| Formula | Symmetry | System | Method | Remark | Result |
|---|---|---|---|---|---|
| the gas-phase dissociative ionization e⁻ + Te(OH)(OMe) → Te(OMe) + OH⁺ + 2 e⁻ | - | - | CCSD(T)//ωB97X-D3(BJ) | not checked against measurements | thermochemical reaction threshold ΔE(0 K) 15.83 eV |
| gas-phase reaction Si(OMe)3(OiPr) → Si(OMe)3 + OiPr | - | - | a collision-limit estimate on r2SCAN-D4//PBE0-D3(BJ) | not checked against measurements | log₁₀ of the upper-bound high-pressure-limit rate coefficient in s⁻¹ at 200 °C -34.1; log₁₀ of the upper-bound high-pressure-limit rate coefficient in s⁻¹ at 300 °C -24.6; log₁₀ of the upper-bound high-pressure-limit rate coefficient in s⁻¹ at 400 °C -17.9 |
| Hf(HN(CH3)2)(N(CH3)2)(NH) adsorbed on Hf/N-terminated HfN(100) | - | - | rev-vdW-DF2 | the program warned about an electronic state | net atoms-in-molecules (AIM) charge of the adsorbate -0.52 e; change in work function due to adsorption of one adsorbate per 1.03 nm² -0.78 eV; highest unscaled harmonic adsorbate frequency ω_max 3403 cm-1 |
| amorphous In-Ga-Zn oxide (In:Ga:Zn = 3:1:2) | - | Zn atom (bonded to 4 O; 3.73 Å from the defect) at an O vacancy holding one H (charge -1; as H on metal; the missing O was bonded to 1 In, 1 Ga and 2 Zn; nearest metals Zn at 1.9 Å, Ga at 1.9 Å, Zn at 2.4 Å, In at 3.2 Å and Ga at 3.4 Å) | DFT-r2SCAN | not checked against measurements; a learned potential made the glass; it may ionize in a larger cell; metals trap two of the electrons, and in HSE06 such forms are almost never as stable as charge +1; without the cell's charged background, about 0.2 eV higher per unit of positive charge; with the core hole its sign may differ | initial-state Zn 1s core-level binding energy shift relative to the Zn average in the defect-free film -0.02 eV; initial-state ΔBE(Zn 1s) vs. the same atom without the defect 0.25 eV |
| zinc blende Si₀.₅Ge₀.₅ | - | Si monovacancy (VSi), an ordered alloy, charge -3, spin 1/2, about C2v symmetry, nucleus: Si with 4 Ge at 2.40 to 2.43 Å, 2.43 Å from the atom with the most spin, mean of 4 alike | DFT-HSE06 | - | Voronoi spin population of the atom 0.022 electrons; net p-electron spin within the atom's projector augmented-wave sphere 0.003 electrons; atomic d spin population ρ_d (PAW sphere) 0.002 electrons |
| low-density amorphous InGaZnO₄ (5.24 g/cm³) | - | Ga atom (bonded to 4 O; 3.24 Å from the defect) at an O vacancy holding two H (charge +2; as one H on metal and a hydroxyl; the missing O was bonded to 2 In and 1 Ga; nearest metals Ga at 1.8 Å, In at 2.3 Å, In at 2.4 Å, Ga at 3.2 Å and In at 3.4 Å) | HSE06 on r2SCAN geometries | such values missed their lab check; a learned potential made the glass | quadrupole interaction constant C_Q of the ⁷¹Ga nucleus -23.8 MHz |
| perovskite SrHfO₃ with 2 Sr replaced by Ca in a supercell of 8 formula units | - | one SQS supercell relaxed to zero stress, P21/m symmetry, a_pc ≤ b_pc ≤ c_pc, monodomain, fixed-strain response at T = 0 K | r2SCAN+rVV10 with PBEsol's Born charges and ε∞ | this method missed its lab check | isotropic average of the static dielectric tensor 27.7; static relative permittivity along the a axis 28.2; static dielectric tensor component ε_bb 30.0; static permittivity ε_c 24.8 |
| baddeleyite-type HfO₂ | - | Sn–N complex (Sn_Hf–Nᵢ), charge state +1, C1 symmetry | HSE06 at r2SCAN's lattice | - | minimum N-O bond distance at the defect site 1.428 Å |
| glassy In₂O₃ | - | O atom (bonded to 4 In; 3.10 Å from the defect) at an O vacancy (charge 0; the missing O was bonded to 4 In; nearest metals In at 1.6 Å, In at 1.8 Å, In at 2.4 Å, In at 2.5 Å and In at 3.7 Å) | DFT-r2SCAN | not checked against measurements; a learned potential made the glass; with the core hole its sign may differ | initial-state O 1s core-level binding energy shift relative to the O average in the defect-free film 0.30 eV; initial-state ΔBE(O 1s) vs. the same atom without the defect 0.10 eV |
| single titanium adatom on suspended monolayer MoTe₂ (1H polytype) without defects | - | - | RPBE on r2SCAN+rVV10 geometries | the same calculation in r2SCAN+rVV10 missed its lab check | E_ads at the most favorable site, referenced to the isolated atom, positive for binding 3.98 eV; energy at the penetration transition state, referenced to the free atom -0.88 eV |
| bare AlN(101̄0) surface | - | etch step Cl2(g) → Cl (on 1 Al and 1 N) + Cl (on 1 Al) (Cl2 breaking its Cl-Cl bond), surface unit cell of 0.93 nm² | r2SCAN+rVV10 | not checked against measurements; no saddle was found; the barrier from the intact adsorbed state is unknown | activation energy referenced to the starting configuration of the path 0.00 eV |
| (101) face of α-cristobalite (SiO₂) bearing 4.9 NH₂ groups per square nanometer | - | reaction N-H* + MoCl5 → N-MoCl4* + HCl, 10 Pa gas pressure, 1.63 nm² cell | transition-state theory on r2SCAN+rVV10 | this method missed its lab check on sticking probabilities; the slab has a lower form; the surface is metastable, as it has a lower form | Arrhenius activation energy for reaction from the adsorbed state (250 °C) 0.45 eV; log10 A (s⁻¹), reaction from the adsorbed state, 250 °C 12.3; log10 of the first-order rate constant for reaction of the adsorbed species, in s⁻¹, at 250 °C 8.0; log10 of the probability of reaction per gas-surface collision at 250 °C 0.0 |
| CH₃C(CH₂)CH₂* → CH₃C(CH)CH₂* + H* on N/Ti-terminated TiN(100) | - | - | RPBE//rev-vdW-DF2 | not checked against measurements | reaction energy for separately adsorbed reactants and products 1.52 eV |
| amorphous Al₂O₃ with 7.2 OH/nm² | - | bis(ethylbenzene)molybdenum adsorbed on a full inhibitor layer of bis(dimethylamino)dimethylsilane (bound by SiMe2(NMe2)2 + H* → SiC4H12N* + C2H7N; 1.8 per nm²), less one molecule per cell,, 10 Pa gas pressure, 1.11 nm² cell | transition-state theory on HSE06-D3(BJ)//r2SCAN+rVV10 | not checked against measurements; crowded by its periodic images; one patch of a glass that a learned potential made; the slab has a lower form; with estimated vibrations | log10 θ_mol,eq (fractional, non-reactive) at 250 °C -1.6 |
| Al | Fm3̄m, #225 | - | RPBE on rescaled r2SCAN geometries | not checked against measurements | ballistic conductance per cross-sectional area of the bulk crystal for [011] transport at room temperature 1.44 ×10¹⁵ S/m² |
| oxygen vacancy in amorphous indium–gallium–zinc oxide (In:Ga:Zn atomic ratio 2:3:1) | - | 174-atom model no. 2 | HSE06 + transition-state theory with r2SCAN prefactors | a learned potential made the glass; not checked against measurements; corrected for the glass's own relaxation | log10 of the defect diffusivity in cm²/s, charge +2, 100 °C -26.6; log10 of the defect diffusivity in cm²/s, charge +2, 200 °C -21.4; log10 of the defect diffusivity in cm²/s, charge +2, 300 °C -18.0; log10 of the defect diffusivity in cm²/s, charge +2, 400 °C -15.6 |